First-principles data

formula; space group; case; method; result; observed
rhombohedral B6NbScTi; R3m, no. 160; -; r2SCAN meta-GGA; formation enthalpy -1.0 eV atom⁻¹; -
tetragonal CuOPbTe; P4/nmm, no. 129; -; r2SCAN meta-GGA; "ρ_calc 7.70 g/cc; signed distance to the hull of all other phases (positive above) 14 meV per atom; cohesive energy of the solid 3.62 eV atom⁻¹; total DOS at the Fermi energy 0.32 per eV per atom"; -
Sr3Lu4O9; R32; -; r2SCAN0; "electronic contribution to the dielectric constant 3.38; min. optical phonon freq. (Γ point) -49 cm-1; highest phonon frequency at Γ with the non-analytical term correction 697 cm-1"; -
orthorhombic F5RbTi; Imma, no. 74; -; DD-r2SCANH with spin-orbit coupling; theoretical band gap Eg 9.9 eV; -
(101)-oriented monoclinic AgAs3Si2 surface; Cc, no. 9; -; r2SCAN+rVV10; γ_surf 0.6 J m-2; -
hexagonal ScTe; P6_3/mmc, no. 194; -; r2SCAN+rVV10; "ρ_calc 5.71 g/cc; signed distance to the hull of all other phases (positive above) 16 meV per atom; cohesive energy of the solid 4.71 eV atom⁻¹; total DOS at the Fermi energy 0.57 per eV per atom"; ScTe (hexagonal, P63/mmc): density 5.65 g/cm³ (298 K)
orthorhombic AgCsP; Cmce, no. 64; temperature: 300, mass of: Ag, mass: 197.0; Boltzmann equation in PET-MAD, on a structure that the potential relaxed and DFT didn't, with Ag's mass set to 197; "proportion of lattice thermal conductivity due to intermode tunnelling at 300 K (Boltzmann transport, ML interatomic potential, modified mass for one element) 9.10 %; Γ_4ph/Γ_total of heat-carrying modes (300 K, MLIP-based BTE, modified mass for one element) 20.7 %; phonon mean free path at 50% cumulative lattice thermal conductivity at 300 K (BTE, machine-learning potential, one element's mass changed) 12.2 nm; a-axis lattice thermal conductivity at 300 K (BTE, machine-learned potential, atomic mass of one element modified) 1.11 W/(m K); lattice thermal conductivity along the b axis at 300 K from the Boltzmann transport equation using a machine-learning potential with the atomic mass of one element changed 0.69 W/(m K); phonon thermal conductivity in the c direction at 300 K from the Boltzmann transport equation using a machine-learned interatomic potential, with one element's mass altered 1.02 W/(m K)"; -
(111)-oriented cubic Li2PdSi surface; F-43m, no. 216; -; r2SCAN meta-GGA; γ_surf 0.7 J m-2; -